- yttrium zirconium oxide Y2ZrO5 (Pnma, no. 62): BSE on r²SCAN oxygen K-edge XANES linear dichroic signal 1.77 Mb, BSE depth of the lowest-energy O K-edge XAS peak below the CBM 0.3 eV
- tantalum oxynitride (C2/m, no. 12): BSE on r²SCAN oxygen K-edge XANES linear dichroic signal 4.23 Mb, BSE depth of the lowest-energy O K-edge XAS peak below the CBM -0.4 eV
- ZnBeO2 (I-42d): BSE on r²SCAN oxygen K-edge XANES linear dichroic signal 0.63 Mb, BSE depth of the lowest-energy O K-edge XAS peak below the CBM -1.1 eV
- RbGeIO6 (P312, no. 149): BSE on r²SCAN oxygen K-edge XANES linear dichroic signal 0.61 Mb, BSE depth of the lowest-energy O K-edge XAS peak below the CBM 2.6 eV
- zinc chromate (Cmcm, no. 63): BSE on r²SCAN oxygen K-edge XANES linear dichroic signal 3.63 Mb, BSE depth of the lowest-energy O K-edge XAS peak below the CBM 2.6 eV
- La2MgNiO6 (R-3): BSE on r²SCAN oxygen K-edge XANES linear dichroic signal 0.10 Mb, BSE depth of the lowest-energy O K-edge XAS peak below the CBM 1.5 eV